First-principles data

When the process SnHI2(g) + e⁻ → SnI2⁺(g, rearranged) + H(g) + 2e⁻ is calculated with ωB97M-V//ωB97X-D3(BJ) (remark: not checked against measurements), the minimum energy thermochemically required for the reaction at 0 K is 9.99 eV.